Task: estimate the r²SCAN+rVV10 result for a heterostructure of monolayer GaS on polar monolayer CuGaP₂Se₆ (√3×√3 on 1×1, 30° rotation, polar layer bearing the strain, dipole-toward-GaS state minus dipole-away-from-GaS state) (remark: not checked against measurements).
Answer: ΔE/A -0.96 meV/Å², ESP step change (top-side vacuum minus bottom-side vacuum) 0.679 V, conduction-band offset shift Δ[E_c(GaS) − E_c(polar layer)] -0.380 eV and change in the mean on-site electrostatic potential of GaS referenced to that of the polar layer 0.316 V